r²SCAN on HSE06 geometries predicts that Ag_i in beta-silicon nitride (charge -2, spin 1/2, about Cs symmetry, nucleus: N with 3 Si at 1.73 to 1.77 Å, 3.38 Å from the atom with the most spin, mean of 2 alike) (remark: this charge is never the stable one; in a test radical the isotropic part was over 25% off the all-electron value) has an a_iso(¹⁴N) of 8.60 MHz and an axial part b of the ¹⁴N hyperfine interaction (A∥ = a_iso + 2b) of 1.20 MHz.

DD-PBE0 on HSE06 geometries predicts that the v_N–Si_Al center in wurtzite aluminum nitride (P63mc, no. 186) (charge -1, spin 1/2, about Cs symmetry, nucleus: N with 4 Al at 1.88 to 2.00 Å, 2.0 Å from the atom with the most spin, mean of 2 alike) has an a_iso(¹⁴N) of 18.1 MHz, an axial part b of the ¹⁴N hyperfine interaction (A∥ = a_iso + 2b) of 1.38 MHz, a ¹⁴N nuclear quadrupole coupling constant of 0.51 MHz and a Voronoi atomic spin population ρ of 0.035 electrons.

PBEsol on HSE06 geometries predicts that the Mg_B–Be_B center in boron nitride (F-43m, no. 216) (charge -1, spin 1/2, about Cs symmetry, nucleus: N with 3 B at 1.53 to 1.54 Å and 1 Be at 1.67 Å, 2.42 Å from the atom with the most spin) has an a_iso(¹⁴N) of 8.78 MHz, an axial part b of the ¹⁴N hyperfine interaction (A∥ = a_iso + 2b) of 7.27 MHz, a ¹⁴N nuclear quadrupole coupling constant of -0.90 MHz and a Voronoi atomic spin population ρ of 0.123 electrons.

PBEsol on HSE06 geometries predicts that the N_i–Fe_Ga center in wurtzite gallium(III) nitride (charge +2, spin 2, about C1 symmetry, nucleus: N with 1 N at 1.18 Å, 1 Fe at 1.96 Å and 1 Ga at 2.00 Å, part of the defect, 1.96 Å from the atom with the most spin) (remark: may be spin-contaminated) has an a_iso(¹⁴N) of 2.83 MHz, an axial part b of the ¹⁴N hyperfine interaction (A∥ = a_iso + 2b) of -0.64 MHz, a ¹⁴N nuclear quadrupole coupling constant of 3.53 MHz and a Voronoi atomic spin population ρ of -0.038 electrons.

DFT-HSE06 gives the N_O–Mg_In center in bixbyite indium sesquioxide (Ia-3, no. 206) (charge +2, spin 1, on the In site with 6 O at a mean 2.19 Å, about C1 symmetry, nucleus: N with 1 O at 1.26 Å, 1 Mg at 2.33 Å and 2 In at 2.51 to 2.55 Å, part of the defect and with the most spin) an a_iso(¹⁴N) of 19.4 MHz, an axial part b of the ¹⁴N hyperfine interaction (A∥ = a_iso + 2b) of -17.5 MHz, a ¹⁴N nuclear quadrupole coupling constant of 1.88 MHz, an EFG asymmetry parameter η of 0.24, a Voronoi atomic spin population ρ of 1.243 electrons and a net s-electron spin within the atom's projector augmented-wave sphere of 0.029 electrons.

r²SCAN on HSE06 geometries gives the N_O–Al_Hf center in o-hafnium dioxide (Pca21, no. 29) (charge +1, spin 1/2, on the O site with 3 Hf at a mean 2.10 Å, about C1 symmetry, nucleus: N with 1 O at 1.41 Å, 1 Al at 1.93 Å and 1 Hf at 2.34 Å, part of the defect and with the most spin) (remark: the electron may be partly the host's own; in a test radical the isotropic part was over 25% off the all-electron value) an a_iso(¹⁴N) of 59.5 MHz and an axial part b of the ¹⁴N hyperfine interaction (A∥ = a_iso + 2b) of 42.6 MHz.

DFT-HSE06 gives the B_Si–B_Si center in disilicon dinitride oxide (Cmc21, no. 36) (charge -1, spin 1/2, about C1 symmetry, nucleus: N with 2 B at 1.68 to 1.69 Å and 1 Si at 1.79 Å, with the most spin) an a_iso(¹⁴N) of 35.0 MHz, an axial part b of the ¹⁴N hyperfine interaction (A∥ = a_iso + 2b) of 40.7 MHz, a ¹⁴N nuclear quadrupole coupling constant of 4.01 MHz, an EFG asymmetry parameter η of 0.08, a Voronoi atomic spin population ρ of 0.857 electrons and a net s-electron spin within the atom's projector augmented-wave sphere of 0.023 electrons.

DFT-HSE06 gives the Y_Ge–N_O center in α-quartz germanium oxide (charge +1, spin 1/2, about C1 symmetry, nucleus: N with 1 O at 1.33 Å, 1 Ge at 1.89 Å and 1 Y at 2.37 Å, part of the defect and with the most spin) (remark: a lower, rearranged state exists) an a_iso(¹⁴N) of 28.6 MHz, an axial part b of the ¹⁴N hyperfine interaction (A∥ = a_iso + 2b) of 35.6 MHz, a Voronoi atomic spin population ρ of 0.686 electrons, a net s-electron spin within the atom's projector augmented-wave sphere of 0.018 electrons and a p-orbital spin population in the atom's PAW sphere of 0.447 electrons.